With binary-encounter-Bethe (BEB) theory on G0W0 levels//ωB97X-D3(BJ), we obtain for gaseous IrO2Br2 (name: dibromodioxoiridium) (remark: not checked against measurements) a total electron-impact ionization cross section at 10 eV of 0.0126 Å², a total electron-impact ionization cross section at 12 eV of 0.511 Å², a total electron-impact ionization cross section at 15 eV of 2.37 Å², a total electron-impact ionization cross section at 20 eV of 6.06 Å², a total electron-impact ionization cross section at 30 eV of 11.0 Å² and a total electron-impact ionization cross section at 50 eV of 15.1 Å². With CCSD(T)//ωB97X-D3(BJ), we obtain for gaseous InMe3(NCMe) (name: (acetonitrile)trimethylindium) (remark: not checked against measurements) a vertical ionization energy of 8.27 eV, an adiabatic ionization energy of 7.26 eV, an adiabatic electron affinity of 0.14 eV and an anion vertical detachment energy of 1.52 eV. Calculations on gas-phase ligand exchange between Sc(CH3)2Br and Al(CH3)3 to form Sc(CH3)3 and Al(CH3)2Br with r2SCAN-D4//ωB97X-D3(BJ) (remark: not checked against measurements) yield a reaction enthalpy at 298 K of 71.6 kJ/mol. Calculations on a Zn atom (bonded to 4 O; 3.28 Å from the defect) at an O vacancy holding one H (charge -1; as H on metal; the missing O was bonded to 4 Zn; nearest metals Zn at 1.8 Å, Zn at 1.9 Å, Zn at 2.1 Å, Zn at 2.1 Å and Ga at 3.5 Å) in non-crystalline In–Ga–Zn oxide with [In]:[Ga]:[Zn] = 5:1:6 with LAK on r2SCAN geometries (remark: such values missed their lab check; a learned potential made the glass; it may ionize in a larger cell; metals trap two of the electrons, and in HSE06 such forms are almost never as stable as charge +1) yield a quadrupole coupling C_Q of ⁶⁷Zn of 21.4 MHz. Calculations on the reaction 1/2 H2(g) → H(surface) on initially bare 4H-SiC(11-20) after adsorption of 7.5 H per nm² (A = 1.07 nm² per surface cell) with HSE06//r2SCAN+rVV10 (remark: r2SCAN+rVV10 missed its lab check on metals) yield a mean reaction energy (from zero up to this coverage) of -1.29 eV and a mean reaction energy (from 3.7 per nm² up to this coverage) of -1.30 eV. With r2SCAN on HSE06 geometries, we obtain for the Ta-La pair (Ta_Hf–La_Hf) in o-hafnia (Pca21) (charge +1, spin 1/2, about C1 symmetry, nucleus: Hf with 7 O at 2.03 to 2.28 Å, 4.0 Å from the atom with the most spin) (remark: a lower, rearranged state exists; the electron may be partly the host's own; the isotropic part lacks core polarization) an isotropic ¹⁷⁷Hf hyperfine coupling a of 10.7 MHz and an axial ¹⁷⁷Hf hyperfine coupling b (A∥ = a + 2b) of 5.03 MHz. Calculations on gaseous AlMe(iPr) (name: isopropyl(methyl)aluminium) with G0W0@ωB97X-D3(BJ)//ωB97X-D3(BJ) (remark: not checked against measurements) yield a binding energy of occupied level 7 (counted from the highest, with levels of like energy grouped) of 12.4 eV, a binding energy of occupied level 8 (counted from the highest, with levels of like energy grouped) of 13.7 eV, a binding energy of occupied level 9 (counted from the highest, with levels of like energy grouped) of 14.0 eV, a binding energy of occupied level 10 (counted from the highest, with levels of like energy grouped) of 15.1 eV, a binding energy of occupied level 11 (counted from the highest, with levels of like energy grouped) of 15.3 eV and a binding energy of occupied level 12 (counted from the highest, with levels of like energy grouped) of 18.9 eV. Calculations on Hf on Zr's site next to interstitial O in monoclinic ZrO2 (P21/c) (charge -2) with r²SCAN yield a Bader charge of O (one atom 1.5 Å from the defect's centre) of -1.28 e, a Bader charge of O (one atom 1.7 Å from the defect's centre) of -1.28 e, a Bader charge of O (one atom 2.0 Å from the defect's centre) of -1.36 e, a Bader charge of O (one atom 2.1 Å from the defect's centre) of -1.36 e, a Bader charge of Zr (one atom 2.1 Å from the defect's centre) of 2.64 e and a Bader charge of O (one atom 2.2 Å from the defect's centre) of -1.30 e.